Calculated properties

Task: estimate the DD-r2SCAN result for a C self-interstitial in 3C-silicon carbide (net spin 0 μB at charge +2 and 1 μB at charge +1) (remark: a lower electronic state was found; such barriers missed their lab check, and real ones can be far lower).
Answer: activation barrier for capture of an electron at charge +2, Marcus model 0.35 eV, Eb,p (classical, CC diagram, q = +1 before capture) 0.18 eV and non-radiative hole-capture barrier by Marcus theory, starting from charge state +1 0.14 eV

Task: estimate the HISS result for a pair made of a Si atom occupying a Hf lattice site and a Si atom occupying a Hf lattice site in monoclinic hafnia (net spin 0 μB at charge 0 and 1 μB at charge -1) (remark: one charge is never the lowest (negative U); one vibration describes it poorly; other motions may carry the capture; the host also self-traps holes; from an extrapolated curve; such barriers missed their lab check, and real ones can be far lower).
Answer: non-radiative hole-capture barrier by Marcus theory, starting from charge state -1 0.58 eV

Task: estimate the HSE06 result for a pair made of a missing O atom and a missing Zr atom in ordered Hf0.5Zr0.5O2 [Pc] (on the O site with 1 Hf + 2 Zr neighbours at a mean 2.11 Å, net spin 1 μB at charge +1 and 0 μB at charge 0, in a metastable form at charge +1) (remark: the carrier changes its orbital on the way; the host also self-traps holes; such barriers missed their lab check, and real ones can be far lower).
Answer: non-radiative hole-capture barrier by Marcus theory, starting from charge state 0 0.02 eV

Q: What does DD-r2SCAN give for a pair made of a missing Si atom and a H interstitial defect in quartz (silica) [P3221] (net spin 1 μB at charge 0 and 0 μB at charge -1, in a metastable form at charge -1) (remark: other motions may carry the capture; one vibration describes it poorly; such barriers missed their lab check, and real ones can be far lower)?
A: The activation barrier for capture of an electron at charge 0, Marcus model is 0.63 eV.

Task: estimate the HISS result for Cl on O's site in monoclinic ZrO2 [P21/c] (on the O site with 3 Zr neighbours at a mean 2.09 Å, net spin 0 μB at charge +3 and 1 μB at charge +2, in a metastable form at charge +2) (remark: it has rearranged away from the named sites; the same atoms are lower as another defect; one charge is never the lowest (negative U); one vibration describes it poorly; the host also self-traps holes; from an extrapolated curve; such barriers missed their lab check, and real ones can be far lower).
Answer: non-radiative hole-capture barrier by Marcus theory, starting from charge state +2 0.39 eV

Task: estimate the HSE06 result for a pair made of a Pt substitutional and a F interstitial defect in Si (silicon) (net spin 0 μB at charge +1 and 1 μB at charge 0, in a metastable form at charge +1) (remark: such barriers missed their lab check, and real ones can be far lower).
Answer: activation barrier for capture of an electron at charge +1, Marcus model 0.40 eV and non-radiative hole-capture barrier by Marcus theory, starting from charge state 0 0.46 eV

Task: estimate the HSE06 result for a Fe atom occupying a Ti lattice site in rutile (titanium dioxide) (net spin 5 μB at charge -1 and 4 μB at charge -2) (remark: the carrier changes its orbital on the way; depends on the cell's size; such barriers missed their lab check, and real ones can be far lower).
Answer: activation barrier for capture of an electron at charge -1, Marcus model 0.00 eV

Q: What does HSE06 give for a pair made of an O atom occupying a N lattice site and a missing Ga atom in GaN (gallium nitride) (net spin 2 μB at charge 0 and 1 μB at charge -1) (remark: the spin is unsure; the carrier changes its orbital on the way; such barriers missed their lab check, and real ones can be far lower)?
A: The activation barrier for capture of an electron at charge 0, Marcus model is 0.73 eV.